Calculated properties

Mo$_2$Nb (space group Fd$\bar{3}$m) by SevenNet-0 (machine-learned potential) => VRH Poisson's ratio 0.437, polycrystalline longitudinal sound velocity 4.998 km/s, speed of sound (shear waves, polycrystal) 1.675 km/s, Debye temperature Θ$_D$ from the average sound velocity 218.7 K
TaPtCu4 (space group F-43m) by HSE06 => VRH Poisson's ratio 0.302, polycrystalline longitudinal sound velocity 4.907 km/s, speed of sound (shear waves, polycrystal) 2.614 km/s, Debye temperature Θ$_D$ from the average sound velocity 370.6 K
SiZn$_4$ (space group Im$\bar{3}$m) by PBEsol => VRH Poisson's ratio 0.344
AlCuGaTa (space group Pmmm) by N12 => VRH Poisson's ratio 0.247, polycrystalline longitudinal sound velocity 5.385 km/s, speed of sound (shear waves, polycrystal) 3.119 km/s, Debye temperature Θ$_D$ from the average sound velocity 423.1 K